r2SCAN+rVV10//rev-vdW-DF2 gives the reaction Ru(EtCp)(dmpd)* → Ru(cyclo[C(CHCH3)CHCHCHCH])(dmpd)* + H* on Ru(0001) precovered with 7.5 O per nm² (1.59 nm² cell, dmpd: 2,4-dimethylpentadienyl) (remark: the same calculation in rev-vdW-DF2 missed its lab check on clean surfaces' barriers; the barrier may be too high, as the path starts above the reactants' lowest state) an activation barrier from the adsorbed reactant of 1.00 eV and an energy of the transition state less that on the clean surface, both relative to the gas of 0.82 eV. rev-vdW-DF2//r2SCAN+rVV10 predicts that (ethylcyclopentadienyl)(pyrrolyl)ruthenium adsorbed on amorphous HfO2 with 6.7 OH per 100 Å² of surface (lateral cell area: 1.19 nm²) (remark: not checked against measurements; one patch of a glass that a learned potential made) has a molecular adsorption energy (negative if bound) of -1.61 eV. transition-state theory on optB88-vdW//r2SCAN+rVV10 gives the reaction HfCp2Me2 → HfC12H16* (in which its Hf-C bond parts; HfCp2Me2 = bis(cyclopentadienyl)dimethylhafnium) on model native oxide of Mo: a-MoO3, 4.1 OH nm⁻² (1.46 nm² periodic slab, gas held at 10 Pa) (remark: r2SCAN+rVV10 missed its lab check on sticking probabilities; a spin crossing wasn't calculated; an upper limit; no saddle was found; one patch of a glass that a learned potential made) a log10 of the net rate per site in s⁻¹, ignoring competing reactions (150 °C) of 4.1, a log10 of the net rate per site in s⁻¹, ignoring competing reactions (250 °C) of 4.1, a log10 of the net rate per site in s⁻¹, ignoring competing reactions (350 °C) of 4.1 and a log10 of the net rate per site in s⁻¹, ignoring competing reactions (450 °C) of 4.0. r2SCAN+rVV10 gives wurtzite GaN with Sr on 25% of the cation sites and Ge on 25% of the cation sites (stress-free, one quasi-random Ga24Sr12Ge12N48 cell) an effective coordination number of Ga of 3.7, a mean bond length of Ga of 1.958 Å, an effective coordination number of Sr of 4.2, a mean bond length of Sr of 2.449 Å, an effective coordination number of Ge of 3.7 and a mean bond length of Ge of 1.881 Å. HSE06 on r2SCAN geometries predicts that a Ga atom (bonded to 5 O; 2.76 Å from the defect) at interstitial H (charge -1; as H on metal; nearest metals Ga at 1.6 Å, Ga at 2.0 Å, Ga at 2.8 Å, In at 3.2 Å and In at 3.2 Å) in a-In-Ga-O (cation ratio In:Ga = 1:1) (remark: such values missed their lab check; a learned potential made the glass; usually not the lowest form at this charge) has a quadrupole coupling C_Q of ⁷¹Ga of -13.6 MHz. harmonic transition-state theory on optB88-vdW//rev-vdW-DF2 predicts that the reaction SiCH3* + H* → CH4* + Si* on Si-terminated tetragonal MoSi2(112) precovered with 14.5 O per nm² (simulation cell of 1.24 nm² in the surface plane) (remark: the same calculation in rev-vdW-DF2 missed its lab check on clean surfaces' barriers; the surface itself rearranges; the layer rearranges into a higher form than its reference, and a lower one may exist; the layer has a lower arrangement that the search missed; may include a further rebuilding of the surface; a lower minimum lies just before the saddle) has a log10 of the forward rate constant in s⁻¹ (200 °C, per site at unit coverages) of -7.8, a log10 of the forward rate constant in s⁻¹ (300 °C, per site at unit coverages) of -4.0 and a log10 of the forward rate constant in s⁻¹ (400 °C, per site at unit coverages) of -1.4. r2SCAN on HSE06 geometries predicts that Mg on Si's site in β-Si3N4 (P63/m) (charge -1, spin 1/2, about Cs symmetry, nucleus: N with 3 Si at 1.74 to 1.77 Å, 2.85 Å from the atom with the most spin, mean of 2 alike) (remark: in a test radical the isotropic part was over 25% off the all-electron value) has an isotropic ¹⁴N hyperfine coupling a of 7.43 MHz and an axial ¹⁴N hyperfine coupling b (A∥ = a + 2b) of 5.17 MHz. r2SCAN-D4//ωB97X-D3(BJ) predicts that the gas-phase dissociative ionization e⁻ + Ga(O2CH)3 → Ga(O2CH)2⁺ + O2CH + 2 e⁻ (remark: not checked against measurements) has a thermochemical threshold energy at 0 K of 11.53 eV. r2SCAN+rVV10 gives O2 adsorbed on bare rutile SnO2(110) (coverage 0.78 per nm², intact) a shortest bond from adsorbate O to surface Sn of 2.55 Å and a largest change in O-O bond length on adsorption of 0.004 Å. r2SCAN+rVV10 gives the reaction Ru(tmm)(CO)3 → C7H5O3Ru* + H* (by C-H scission; Ru(tmm)(CO)3 = tricarbonyl(trimethylenemethane)ruthenium) at a full inhibitor layer of trimethoxy(propyl)silane (bound by Si(nPr)(OMe)3 → SiC5H13O2* + CH2O* + ½ H2; 2.0 per nm²) on bare W(110) (1.48 nm² cell) (remark: not checked against measurements; the inhibitors move aside, over an unknown barrier) a reaction energy (from the separated reactants to the adsorbed products) of 0.18 eV. r2SCAN+rVV10 predicts that a rearranged form of bare β-Ga2O3(010), after replacing 5.1 O per nm² by S (lateral cell area of 1.37 nm²) (remark: from a provisional projection) has a mean S-Ga ICOHP (added S bonded to 2 Ga) of -6.42 eV and a mean S-Ga bond order ICOBI (added S bonded to 2 Ga) of 0.95. HSE06 on r2SCAN geometries predicts that an In atom (bonded to 5 O; 3.88 Å from the defect) at interstitial H (charge -1; as H on metal; nearest metals Zn at 1.7 Å, Zn at 1.8 Å, In at 2.2 Å, Zn at 3.3 Å and Zn at 3.3 Å) in a-In-Zn-O (cation ratio In:Zn = 1:1) (remark: such values missed their lab check, which had only other elements; a learned potential made the glass; usually not the lowest form at this charge; includes a lasting rearrangement of the glass; the sign means little, as η is near 1) has a quadrupole coupling C_Q of ¹¹⁵In of -109 MHz. HSE06 on r2SCAN+rVV10 geometries gives tetragonal (P42/nmc) Hf0.5Zr0.5O2 with Ga on 6.25% of the cation sites and compensating vacancies on 1.56% of the O sites (clamped to the polar phase's (111) plane at -2% biaxial strain, in its own lowest orientation, one quasi-random Hf15Zr15Ga2O63 cell) (remark: not checked against measurements; the tetragonal cell is distorted, and is tetragonal only on average) a theoretical band gap (counting any defect levels) of 5.69 eV. a mean-field microkinetic model on r2SCAN+rVV10//rev-vdW-DF2 (worse than guessing on published processes) gives the IrAl film grown by thermal ALD from sequential IrF6 and Al(CH3)3 exposures, in that order, on Al/Ir-terminated IrAl(110) (doses: 10 Pa for 2 s then 100 Pa for 10 s, with 5 s purges) (remark: this model missed its lab check; saturation is unsure, as dense layers rebuild the surface; no growth of IrAl, with solid C favoured; that may be false, as this functional puts deposition too far uphill) a net Al growth per cycle (100 °C) of 0.00 atoms/nm², a net Ir growth per cycle (100 °C) of 0.00 atoms/nm², a net Al growth per cycle (200 °C) of 0.00 atoms/nm² and a net Ir growth per cycle (200 °C) of 0.00 atoms/nm². PBEsol (partly with r2SCAN force constants) + T-matrix and Boltzmann transport gives an Al interstitial defect in GaN (direction-averaged, defect charge +3, carrier-phonon scattering not included) (remark: the same calculation in r2SCAN missed its lab check on dopants that give free carriers; the defect's scattering is probably a little low) a threshold defect concentration (lowering the lattice thermal conductivity at 300 K by 10%) of 2.4e+18 cm⁻³ and a threshold defect concentration (lowering the lattice thermal conductivity at 300 K by 50%) of 3.4e+19 cm⁻³. harmonic transition-state theory on rev-vdW-DF2 predicts that the decomposition of surface-bound SiI2CH3 to surface-bound CH3 and SiI2 on silicon-terminated TaSi2(10-12) (remark: this method missed its lab check on barriers) has a log10 of the forward rate constant in s⁻¹ (200 °C) of 1.3, a log10 of the forward rate constant in s⁻¹ (300 °C) of 3.2, a log10 of the forward rate constant in s⁻¹ (400 °C) of 4.6 and a log10 of the backward rate constant in s⁻¹ (300 °C, per site at unit coverages) of 4.7. harmonic transition-state theory on r2SCAN+rVV10//rev-vdW-DF2 predicts that the reaction Si3H8* → SiH3SiHSiH3* + H* on Ru/Si-terminated CsCl-type RuSi(110) (remark: the same calculation in rev-vdW-DF2 missed its lab check on barriers; an adsorbate has partly split; the surface itself rearranges; it probably has a faster way to split) has a log10 of the forward rate constant in s⁻¹ (200 °C) of 5.3, a log10 of the forward rate constant in s⁻¹ (300 °C) of 6.5 and a log10 of the forward rate constant in s⁻¹ (400 °C) of 7.4. HSE06 on r2SCAN geometries gives an In atom (with a share of the trapped electrons; neighbours O at 2.22, 2.22, 2.35 and 2.43 Å; nearest metal Zn at 2.69 Å; 1.93 Å from the defect) at an O vacancy holding one H (charge -1; as H on metal; the missing O was bonded to 1 In and 3 Zn; nearest metals In at 1.9 Å, Zn at 1.9 Å, Zn at 2.3 Å, Zn at 2.4 Å and Zn at 3.6 Å) in a-In-Zn-O (cation ratio In:Zn = 1:2) (remark: such values missed their lab check, which had only other elements; a learned potential made the glass; it may ionize in a larger cell; metals trap two of the electrons, and in HSE06 such forms are almost never as stable as charge +1) a quadrupole coupling C_Q of ¹¹⁵In of -298 MHz and a field-gradient asymmetry η of 0.76. r2SCAN ΔSCF on r2SCAN+rVV10 geometries gives an N atom (bonded to H and 2 C; donating an H bond to F) of intact adsorbed imidazole on amorphous SiO2 with 4.1 F per nm² (coverage 0.69 per nm²) (remark: its lab check passed, but had no case like this; one small patch, and a learned potential made the glass; the surface is metastable, as it has a lower form) a core-level N 1s binding energy (from the vacuum level of the adsorbate-free surface, calibrated to one measured line) of 407.82 eV. r2SCAN ΔSCF gives an In atom (with a share of the trapped electrons; neighbours O at 2.08, 2.09, 2.14 and 2.14 Å; H at 1.98 Å; nearest metal Zn at 3.11 Å; 1.98 Å from the defect) at an O vacancy holding one H (charge -1; as H on metal; the missing O was bonded to 3 In and 1 Zn; nearest metals In at 1.7 Å, In at 2.1 Å, In at 2.5 Å, In at 2.7 Å and Zn at 3.7 Å) in amorphous 3:1:2 indium-gallium-zinc oxide (remark: not checked against measurements; a learned potential made the glass; it may ionize in a larger cell; metals trap two of the electrons, and in HSE06 such forms are almost never as stable as charge +1; without the cell's charged background, about 0.2 eV higher per unit of positive charge) a core-level In 3d binding-energy shift (relative to its element's mean in the defect-free film) of -0.42 eV. ωB97M-V//ωB97X-D3(BJ) predicts that gaseous NbO (name: niobium monoxide) has an adiabatic ionization energy of 6.98 eV. HSE06 predicts that an O vacancy with 2 N in place of 2 O beside it near the interface of amorphous Al2O3 on bixbyite In2O3(001) (0.1 Å into the amorphous Al2O3 from interface 1) (remark: one site in one model) has a net spin moment (charge state +3) of 1 μB and a largest Hirshfeld spin of one atom, on N (charge state +3) of 0.57 μB. r2SCAN+rVV10 predicts that a surface O atom (bonded to S of the adsorbate; 1.1 Å below the adsorbate-free surface's top heavy atom) beside reacted SF4 (split into F2OS (with O from the slab, with no bond to the surface), HF (with H from the slab, with no bond to the surface) and F (on Al)) on a-Al2O3 functionalized with OH at 7.2 groups/nm² (surface concentration Γ = 0.90 nm⁻²) (remark: one small patch, and a learned potential made the glass; the surface is metastable, as it has a lower form; other products may be lower) has a bond length O-S (to the adsorbate) of 1.44 Å. LAK on r2SCAN geometries gives an O atom (bonded to 1 In and 3 Zn; 3.45 Å from the defect) at interstitial H (charge +1; as a hydroxyl; nearest metals Zn at 2.4 Å, Zn at 2.5 Å, Zn at 2.6 Å, Zn at 2.6 Å and Zn at 2.7 Å) in a-In-Zn-O (cation ratio In:Zn = 1:5) (remark: such values missed their lab check; a learned potential made the glass; includes a lasting rearrangement of the glass) a quadrupole coupling C_Q of ¹⁷O of 2.03 MHz. RPBE//r2SCAN+rVV10 predicts that an inhibitor layer of benzotriazole (bound by benzotriazole → C6H4N3* + ½ H2) on bare TiN(100) (1.78 nm² cell) (remark: r2SCAN+rVV10 missed its lab check on layers' densities and losses; its electronic state is in doubt) has a saturation coverage (until sites run out or further molecules gain over 1.3 eV less than the first) of 3.9 molecules per nm². RPBE ΔSCF on r2SCAN+rVV10 geometries gives a C atom (bonded to O and 2 C; one of 2 alike) of intact adsorbed acetylacetone (enol) on pristine Cu(111) (surface concentration Γ = 1.14 nm⁻²) (remark: not checked against measurements) a core-level C 1s binding-energy shift (relative to C bonded to O and 2 C in gaseous Hacac, 1.25, 1.43 and 1.50 Å from its heavy neighbours, after adding the adsorbate-free surface's work function) of -2.32 eV. r2SCAN+rVV10//rev-vdW-DF2 predicts that HCOOH(ads) → HCOO(ads) + H(ads) on Mo(110) at a Cl precoverage of 5.3 nm⁻² (simulation cell of 1.12 nm² in the surface plane) (remark: the same calculation in rev-vdW-DF2 missed its lab check on clean surfaces' barriers; the barrier may be too high, as the path starts above the reactants' lowest state; the layer rearranges into a higher form than its reference, and a lower one may exist; any barrier to entering the layer is left out) has an energy of the transition state relative to the gas-phase reactant of -0.53 eV. DD-r2SCAN predicts that a vacancy of O in hexagonal La2O3 (P-3m1) (on the O site with 6 La neighbours at a mean 2.73 Å, net spin 1 μB at charge +1 and 0 μB at charge 0) (remark: such barriers missed their lab check, and real ones can be far lower) has a classical capture barrier from the configuration-coordinate curves (electron capture at charge +1) of 0.21 eV and a Marcus capture barrier (electron capture at charge +1) of 0.20 eV. RPBE predicts that the self-adatom on the (331) surface of face-centered cubic iridium (ideal bulk-truncated surface) (remark: not checked against measurements) has a formation energy (against the bulk) of 0.73 eV. r2SCAN+rVV10 gives Pt(111) under 1.5% of biaxial compression (remark: the program warned about an electronic state) a d-band centre of top-layer Pt relative to the Fermi level of -2.41 eV. PBEsol on HSE06 geometries predicts that the Mg–vacancy complex (Mg_Zn–V_Zn) in ZnGaInO4 (P2/m) (Ga and Zn ordered in rows, charge -1, spin 1/2, about C1 symmetry, nucleus: Zn with 4 O at 1.97 to 1.99 Å, 1.99 Å from the atom with the most spin) (remark: this charge is never the stable one; the isotropic part lacks core polarization) has an isotropic ⁶⁷Zn hyperfine coupling a of -14.2 MHz and an axial ⁶⁷Zn hyperfine coupling b (A∥ = a + 2b) of -1.66 MHz. r2SCAN-D4//ωB97X-D3(BJ) predicts that the electron-induced dipolar dissociation of gaseous WF5(OH) into F⁻ and WF4(OH)⁺ (remark: not checked against measurements) has a thermochemical threshold energy at 0 K of 10.07 eV.